First-principles data

Task: estimate the r2SCAN meta-GGA result for Ni$_6$Rh$_2$Zn [No. 12].
Answer: plasma energy 4.36 eV, Fermi-surface rms average of v$_F$ 3.16 ×10⁵ m/s, ρλ 11.5 ×10⁻¹⁶ Ω m², smallest intraband plasma frequency 3.95 eV, largest principal value of ω$_p$ 4.68 eV and ρλ product along the best axis 10.6 ×10⁻¹⁶ Ω m²

Task: estimate the r2SCAN+rVV10 result for Tl2CdSiSe4 [I-42m].
Answer: energy separation ΔE to the next valence band 0.58 eV